Calculated properties

Compound & Functional & Remark & 0 K thermochemical threshold energy [eV] \\
\hline
gas-phase dissociative ionization e⁻ + MoCpCl(CO)3 → MoCl(CO)3 + Cp⁺ + 2 e⁻ & ωB97M-V//ωB97X-D3(BJ) & not checked against measurements & 11.77 \\
gas-phase electron-impact dissociative ionization RuCl₃Br + e⁻ → Cl⁺ + RuCl₂Br + 2e⁻ & B2GP-PLYP-D3(BJ)//ωB97X-D3(BJ) & not checked against measurements; a ground state's spin is unsure & 15.53 \\